crystal, symmetry, system, functional, remark, result
amorphous InGaZnO4 of low density (4.75 g/cm³), -, "Zn atom (bonded to 4 O; 2.43 Å from the defect) at interstitial H (charge -1; as a hydroxyl; nearest metals Zn at 2.4 Å, Zn at 2.4 Å, Zn at 2.5 Å, Zn at 2.5 Å and Ga at 2.6 Å)", r²SCAN, "such values missed their lab check; a learned potential made the glass; it may ionize in a larger cell; metals trap two of the electrons, and in HSE06 such forms are almost never as stable as charge +1", C_Q(⁶⁷Zn) -20.4 MHz; quadrupole asymmetry parameter η 0.25
gas-phase dissociative ionization e⁻ + PGMEA → CH3OCH2C(CH3)OC(O)CH3 + H⁺ + 2 e⁻, -, parent molecule: 1-methoxy-2-propyl acetate, ωB97M-V//ωB97X-D3(BJ), -, 0 K thermochemical limit for the reaction 17.61 eV
Mo(110) slab with a single Ta-for-Mo substitution at 4.4 Å depth, -, -, BEEF-vdW on rescaled rev-vdW-DF2 geometries, the same calculation in rev-vdW-DF2 missed its lab check on pure metals, formation energy of substitutional Ta on the Mo site (referenced to the elemental solids) -0.54 eV
Sr3Ir4Sn4, "I-43m, no. 217", r2SCAN-optimized geometry, GGA-PBEsol, -, Sharvin conductance per unit area through the (001) plane 0.260 ×10¹⁵ S/m²; Sharvin conductance per unit area through the (110) plane 0.256 ×10¹⁵ S/m²; Sharvin conductance per unit area through the (111) plane 0.248 ×10¹⁵ S/m²
surface formed by adsorbing HBr on bare AlN(10-10) at an areal density of 1.1 nm⁻², -, "reaction HBr(g) → HBr(surface, split or whole), surface area of 0.93 nm² per cell", HSE06//r2SCAN+rVV10, not checked against measurements, average reaction energy from zero to this coverage -3.28 eV
monoclinic HfO2, "P21/c, no. 14", "As_Hf center, charge -2, spin 1/2, about C1 symmetry, nucleus: Hf with 7 O at 1.96 to 2.27 Å, 3.29 Å from the atom with the most spin", HSE, this charge is never the stable one, Voronoi spin population of the atom 0.004 electrons; d-projected spin magnetization within the atom's PAW sphere 0.004 electrons
gaseous BiCl2(OEt), -, -, PBE0-D3(BJ), -, dipole moment μ 2.69 D; highest occupied molecular orbital (HOMO) energy -8.16 eV; theoretical HOMO–LUMO gap 6.31 eV; ZPE correction to the electronic energy 189.0 kJ mol⁻¹; standard molar entropy S°_m(298 K) 413 J/(mol K); harmonic wavenumber of the strongest infrared band 1084 cm⁻¹
yttrium-doped wurtzite Al0.75Sc0.25N (2.08% of cation sites), -, "0 GPa, Al35Sc12YN48 quasirandom supercell, single configuration", r2SCAN+rVV10, -, piezoelectrically stiffened longitudinal sound velocity along the c axis 9.24 km/s
third transition state in the aqueous cleavage of the Si-N bond of Si(NH2)3-NHSiH3 (a cluster model of silicon nitride) by water (helped by NH4⁺), -, "3 further explicit waters, etchant at 1 mol/L, associative path; at this point: H transfer", B3LYP-D4/C-PCM, -, r(Si–N_leaving) 1.772 Å; absolute value of the imaginary frequency 802 cm⁻¹
the reaction HCHO* → HCO* + H* on Si-terminated CoSi2(111), -, -, r2SCAN+rVV10//rev-vdW-DF2, not checked against measurements, reaction energy with each species adsorbed separately -0.14 eV
gaseous Zr(SiH3)Cl3, -, name: trichloro(silyl)zirconium, ωB97X-D3(BJ), -, internuclear separation R(Zr–Si) 2.686 Å; center–ligand internuclear distance R(Zr–Cl) 2.314 Å; minimum bond angle θ(Cl–Zr–Cl) 115 °; largest Cl–Zr–Cl bond angle 116 °; smallest Cl–Zr–Si bond angle 102 °; largest Cl–Zr–Si bond angle 103 °
"interstitial metal atom, Cd, in a-SiN:H with hydrogen concentration of 20 at.%", -, "q = 0, mean over supercells", r²SCAN, the glass is a bond-switching model, Bader atomic charge of Cd at the migration starting point 0.42 e; total magnetic moment in the initial state of migration 0 μ_B; shortest interatomic distance to Cd in the initial state of migration 2.39 Å; strain energy of the glass in the initial state of migration 1.69 eV
Mo(NH2)(CO)* dissociation to Mo(CO)* + NH2* on β-Mo2N(001) (Mo/N termination), -, -, r2SCAN+rVV10//rev-vdW-DF2, the same calculation in rev-vdW-DF2 missed its lab check, energy barrier for the surface reaction from the adsorbed initial state 1.13 eV
ZrO2 in the antipolar Pbca phase with La substituting on 6.25% of cation sites and O-site vacancies on 1.56% (compensating) plus 1.56% (uncompensated) of O sites, -, "0 GPa, Zr30La2O62 quasirandom supercell, single configuration", r²SCAN, not checked against measurements, "energy difference from the polar Pca2_1 phase, E − E(Pca2_1) -5.0 meV per formula unit"
bare monoclinic ZrO2(-111), -, "N atom (bonded to 2 C and Hf, and to Zr of the surface; one of 2 alike) of intact adsorbed HfCp(NMe2)3, coverage 0.75 per nm²", r2SCAN ΔSCF on r2SCAN+rVV10 geometries, not checked against measurements, "binding-energy shift of the N 1s photoelectron line from that of N with 2 C and one Hf as bonded neighbours in the gaseous HfCp(NMe2)3 precursor -0.15 eV; initial-state contribution to ΔEB(N 1s), referenced to the N site with one Hf and 2 C neighbors in Hf(C5H5)(NMe2)3(g) 0.96 eV; final-state contribution to the N 1s core-level shift relative to N bonded to 2 C and Hf in gas-phase HfCp(NMe2)3 -1.11 eV"
reaction Ru(tmm)(CO)3(g) + 6 Al(C2H5)3(g) → RuAl6(s) + CH3C(CH2)CH3(g) + 10 C2H4(g) + 8 C2H6(g) + 3 CO(g), -, tmm: trimethylenemethane, CCSD(T) with measured sublimation enthalpies and rev-vdW-DF2's formation energy of the solid, -, reaction enthalpy at 298 K 0.43 eV
reaction RuCp(CO)* → Ru(CO)* + (Cp)* on Ru(10-15), -, -, rev-vdW-DF2, -, "Ru–C distance in the transition state, breaking bond 2.34 Å; absolute value of the transition-state imaginary frequency, frozen slab 71 cm⁻¹; q_ads(TS), net Bader charge -0.72 e; zero-point energy contribution to the forward activation barrier -0.12 eV"
PdCu4, "P42/m, no. 84", r2SCAN-optimized geometry, HSE, -, "product of bulk resistivity and electron mean free path for current along a, with constant mean free path 11.1 ×10⁻¹⁶ Ω m²; product of bulk resistivity and electron mean free path for current along c, with constant mean free path 8.81 ×10⁻¹⁶ Ω m²; ρλ (constant λ, from direction-averaged σ) 10.2 ×10⁻¹⁶ Ω m²"
fragmentation pathway [TeOBr]⁺ → TeBr + [O]⁺ (gas phase), -, -, ωB97M-V//ωB97X-D3(BJ), not checked against measurements, ΔE of dissociation at 0 K 8.10 eV
"the aqueous conversion of [Co(S2O3)(H2O)5] (octahedral, quartet, ligand bound by 1 S) to [Co(S2O3)(H2O)4] (octahedral, quartet, ligand bound by 1 S and 1 sulfuryl O)", -, "balanced by liquid water; ligand, in any protonation state: thiosulfate", ωB97M-V/SMD//B3LYP-D4 with no outer waters, not checked against measurements, ΔG⦵ at 25 °C -0.3 kJ mol⁻¹
reaction MoH2Cp2(g) + 2 SiH3CH3(g) → MoSi2(s) + 6 C2H2(g) + 6 H2(g), -, -, r2SCAN+rVV10//rev-vdW-DF2, "this method missed its lab check, putting depositions too far uphill", ΔE_rxn (electronic) 13.93 eV; reaction free energy at 200 °C with each gas at 1 bar 6.90 eV; reaction free energy at 300 °C with each gas at 1 bar 5.64 eV; reaction free energy at 400 °C with each gas at 1 bar 4.37 eV
reaction Zr(N(CH3)2)3* → Zr(N(CH3)2)2* + N(CH3)2* on Si-terminated ZrSi2(021) (axes c < a < b), -, -, rev-vdW-DF2, this method puts whole depositions too far uphill, reaction energy with each species adsorbed separately -0.75 eV
isolated Ti⁰–Fe⁰ atom pair, -, "lowest state found, referenced to the free atoms", scalar-relativistic MP2, "not checked against measurements; less sure, as one determinant describes the pair poorly; far from CCSD(T), as second order isn't enough", V(r = 1.3 Å) -3.220 eV; V(r = 1.4 Å) -7.966 eV; V(r = 1.5 Å) -8.295 eV
amorphous Si3N4 with 4.3 NH2 and 4.3 NH per 100 Å² of surface, -, "(cyclopentadienyl)tris(dimethylamido)hafnium adsorbed on a full inhibitor layer of 2,2,6,6-tetramethyl-3,5-heptanedione (enol) (bound by Hthd + NH2* → C11H19O2* + NH3; 1.7 per nm²), A = 1.16 nm² per cell", transition-state theory on rev-vdW-DF2//r2SCAN+rVV10, not checked against measurements; one patch of a glass that a learned potential made; the slab has a lower form; with estimated vibrations, base-10 logarithm of the rate constant for desorption of the intact molecule in s⁻¹ at 150 °C 12.4